Sr2AgAuAsPO8 in Amm2
functional: PBEsol+D3(BJ)
energy of mixing from Sr2Ag2AsPO8 and Sr2Au2AsPO8 in the Amm2 structure: 4.631 meV/atom